First-principles data

At the BEEF-vdW against the same mixture relaxed again level, C2 Sc5 (space group C2/m) (compare: mixture) shows an energy in BEEF-vdW above the mixture of its competing phases of 10 meV per atom.

According to r2SCAN meta-GGA, Mg2 S8 Sc1 Ti3 (space group R-3m) has a formation energy of -1.70 eV per atom.

According to r2SCAN+U, Cd1 Mn1 O3 (space group Pnma) has a volume of 10.3 Å³ per atom.

At the r2SCAN meta-GGA level, a (001) slab of N2 Sc1 Ti2 (space group Immm) shows a work function of 2.52 eV.

At the r2SCAN+U level, Cu3 O12 Sr1 Tc4 (space group Im-3) shows a density of 6.71 g/cm³ and an energy above competing phases of -12 meV/atom.

According to r2SCAN meta-GGA, Al2 Be1 Li1 Sb3 (space group P6_3) has a density of 4.28 g/cm³, an energy above competing phases of 34 meV/atom and a cohesive energy of 3.15 eV/atom.

According to r2SCAN meta-GGA, B1 Co1 Pd4 (space group C2/m) has a net magnetic moment of 0.00 μB per atom.

At the r2SCAN+U level, Al3 H4 Ni1 O8 (space group P-1) (remark: the magnetic order is undecided) shows a largest atomic moment of 0.99 μB, a magnetisation of 0.10 T and a lead of parallel spins over the best other order of 0.0 meV per magnetic atom.